* ordered Cd0.2Zn0.8Se (space group I4/mmm), fixed PbZn4Se5 cell: PBEsol electronic DOS in a window of about ±0.2 eV centered on the Fermi energy 0.386 states/eV per atom
* ScIrNiGe2 (space group I-4m2), on the lattice of ScCoNiGe2: PBEsol theoretical band-gap energy 0.00 eV
* intermetallic ScNiAl2 (space group Cmcm): LDA cell volume per atom 15.1 A^3/atom
* sodium rhodium sulfide (NaRhS2) (space group R3m): BEEF-vdW m_e* 0.37 mₑ
* titanium rhodium nickel boride (Ti2Rh4Ni2B) (space group I4/mmm): PBEsol lowest zone-center optical phonon frequency (negative if imaginary) 80.33 cm-1
* 1T-ZrSe2 (space group P-3m1): LDA C44 13.48 GPa, ν (Hill average) 0.211
* K2MgCoH6 (space group P-3m1), at 2.5 GPa: r²SCAN electronic DOS in a window of about ±0.2 eV centered on the Fermi energy 0.292 states/eV per atom
* intermetallic Co2InBi2 (space group P21/m): PBEsol (remark: doubtful) electronic DOS in a window of about ±0.2 eV centered on the Fermi energy 0.812 states/eV per atom
* GdRhGa (space group P-62m), on the lattice of LaRhGa: r²SCAN electronic DOS in a window of about ±0.2 eV centered on the Fermi energy 0.663 states/eV per atom, spin polarization near E_F 5.14 %, maximum atom-resolved spin moment 6.860 Bohr magnetons
* CsBiSSe (space group R3m), +0.8% (0001) biaxial strain: PBEsol directionally averaged hole effective mass (harmonic mean) 0.717 mₑ, strain energy per atom 0.785 meV per atom, average in-plane normal stress (+ tensile, − compressive) 0.497 GPa
* C8H18N4O6 (space group P21/c), at 0.5 GPa: N12 directionally averaged hole effective mass (harmonic mean) 6.535 mₑ
* cesium gallium telluride (CsGaTe2) (space group Ama2): optB88-vdW theoretical smallest direct gap 1.586 eV
* B-Ta2O5, -2% (100) biaxial strain: r²SCAN directionally averaged hole effective mass (harmonic mean) 3.784 mₑ, strain energy per atom 9.786 meV per atom, average in-plane normal stress (+ tensile, − compressive) -6.347 GPa
* vanadium gallium carbide (V6Ga2C) (space group P4/mmm): PET-OMat-S (machine-learned potential) cell volume per atom 12.9 A^3/atom
* Hg3HfSe2Br6 (space group P21/c), strained +3.38% in shear between [100] and [010]: PBEsol directionally averaged hole effective mass (harmonic mean) 1.206 mₑ, strain energy per atom 1.231 meV per atom, shearing stress (τ) 0.417 GPa
* intermetallic NiPtCuAl3 (space group Pmm2), at 2.5 GPa: r²SCAN cell volume per atom 15.6 A^3/atom